First-principles data

- reactant complex of the gas-phase reaction Mo(MeCp)(CO)(NO) + Si(OH)(OSiH3)3 → MoH(OSi(OSiH3)3)(MeCp)(CO)(NO), singlet; second reactant: a molecular model of a lone silanol; surface modeled: silica: r²SCAN-D4//ωB97X-D3(BJ) (remark: not checked against measurements) relative enthalpy ΔH at 298 K (isolated reactants taken as zero) -170.4 kJ/mol
- intermediate of the gas-phase ligand exchange Cu(hfac)(vtms) + BH3 → CuH(vtms) + BH2OC(CF3)(CHC(CF3)(O)), singlet, with both the old and the new bonds; hfac: hexafluoroacetylacetonate, vtms: vinyltrimethylsilane, SiC5H12: r²SCAN-D4//ωB97X-D3(BJ) (remark: not checked against measurements) relative enthalpy ΔH at 298 K (isolated reactants taken as zero) -85.2 kJ/mol
- entrance-channel complex of the gas-phase AlF3 + GeH4 → AlHF2 + GeH3F exchange reaction, spin multiplicity 1: ωB97M-V//ωB97X-D3(BJ) (remark: not checked against measurements) relative enthalpy ΔH at 298 K (isolated reactants taken as zero) -32.5 kJ/mol
- reactant-complex minimum on the gas-phase potential energy surface for the silylation CuI + SiHCl3 → Cu(SiCl3) + HI, spin multiplicity 1: PW6B95-D3(BJ)//ωB97X-D3(BJ) (remark: not checked against measurements) relative enthalpy ΔH at 298 K (isolated reactants taken as zero) -67.4 kJ/mol
- entrance-channel complex of the gas-phase WHBr4 + AlH3 → WH2Br3 + AlH2Br exchange reaction, spin multiplicity 2: r²SCAN-D4//ωB97X-D3(BJ) (remark: not checked against measurements; strong spin-orbit coupling is left out) relative enthalpy ΔH at 298 K (isolated reactants taken as zero) -116.2 kJ/mol
- product complex of the gas-phase ligand exchange TiCpCl3 + Zn(C2H5)2 → Ti(C2H5)CpCl2 + Zn(C2H5)Cl, spin multiplicity 1: ωB97M-V//ωB97X-D3(BJ) (remark: not checked against measurements) relative enthalpy ΔH at 298 K (isolated reactants taken as zero) -62.9 kJ/mol
- reactant-complex minimum on the gas-phase potential energy surface for the silylation ScBr3 + SiHCl3 → Sc(SiCl3)Br2 + HBr, spin multiplicity 1: ωB97M-V//ωB97X-D3(BJ) (remark: not checked against measurements) relative enthalpy ΔH at 298 K (isolated reactants taken as zero) -60.0 kJ/mol
- product complex of the gas-phase ligand exchange Mo(N(CH3)2)4 + AlCl3 → Mo(N(CH3)2)3Cl + Al(N(CH3)2)Cl2, spin multiplicity 1: r²SCAN-D4//ωB97X-D3(BJ) (ωB97X-V for some structures) (remark: not checked against measurements; spin-contaminated) relative enthalpy ΔH at 298 K (isolated reactants taken as zero) -174.4 kJ/mol